Computed values

r2SCAN+rVV10//rev-vdW-DF2 run on surface reaction NH2_ads → NH_ads + H_ads on single-crystal Mo(111) (remark: the same calculation in rev-vdW-DF2 missed its lab check) finished: forward barrier E_a,fwd, referenced to the adsorbed reactant = 1.10 eV
ωB97M-V//r2SCAN+rVV10 with a CCSD(T) cluster correction run on H-covered Si(111), reaction SiHSiH3(g) + H* → SiH2(SiH3)* (insertion in a surface bond) at a surface Si atom, 1.15 nm² cell (remark: not checked against measurements; a structure isn't fully relaxed) finished: reaction energy ΔE, separated reactants → product = -2.88 eV